DFT results

compound, case, method, remark, result
iPrOH adsorbed on bare AlN(10-10), "coverage 1.08 per nm², reacted: split into C3H7O (on Al) and H (on N), 1 O-H bond opened", HSE06-D3//r2SCAN+rVV10, not checked against measurements; other products may be lower, E_ads for reactive adsorption from the gas phase (negative if exothermic) -3.37 eV
Ru(0001) (clean surface), "N atom (in C8H24N4Ta; bonded to 2 C and Ta; N-C 1.44 Å, N-Ta 2.07 Å) of reacted Ta(NMe2)5 (split into C8H24N4Ta (on Ru) and C2H6N (on Ru)), surface concentration Γ = 0.99 nm⁻²", PBEsol ΔSCF on r2SCAN+rVV10 geometries, "its lab check passed, but had no case like this; other products may be lower; the hole is probably overscreened in this small cell; a charge-transfer final state, so the main line may lie higher", "N 1s binding energy (referenced to the Fermi level, calibrated to one measured line) 398.13 eV"
silicon (100)-(2×1) with a single hydrogen on each dimer atom, "etch step (*Si)2(*SiH)GeH + HCl(g) → (*Si)(*SiH)GeHCl + *SiH (HCl breaking the Ge-Si back bond; Ge in place of the reacting Si atom), 1.18 nm² supercell", HSE06-D3(BJ)//r2SCAN+rVV10, not checked against measurements, ΔE from the separated reactants to the product 0.14 eV
"methylated amorphous SiO2 (a model of SiOCH), with 2.8 Si-CH3 and 1.4 OH per nm², carrying the product of O-H* + Ru(cymene)(chd) → O-Ru(cymene)(chd·H)*", "reaction Ru(cymene)(chd·H)* + H2 → RuH(cymene)(chd·H)* + H* (with that H on an atom that held the fragment), surface cell area 1.45 nm²", optB88-vdW//r2SCAN+rVV10, not checked against measurements; a lower path may exist; one patch of a glass that a learned potential made; the slab may have a lower form, activation energy from the adsorbed state 1.01 eV; TS energy relative to separated reactants 0.90 eV